r²SCAN+U predicts that Ba2La4CuPtO10 (Cmmm) has a bulk modulus of 124 GPa.

r²SCAN+rVV10 predicts that Ba4 Hf3 O12 Ti1 (Im-3m, cubic) has a bulk modulus of 178 GPa.